Computed values

At the DFT-PBEsol level, a (110) film of TaNb3 (about 12 Å thick) shows a work function of 4.69 eV.
At the PBE+D3 level, a (010) slab of Ga₂AlSb₃ (Imm2) (thickness t = 6.5 Å) shows a work function of 4.76 eV.
According to DFT-PBE, a (112̄0) slab of CoAg (P6̄m2) (thickness t = 6.8 Å) has a work function of 4.27 eV.
According to r²SCAN+D4, the (101) surface of LuBa2Cu3O6 (P4/mmm) (10.9 Å film) (remark: doubtful) has a work function of 3.41 eV.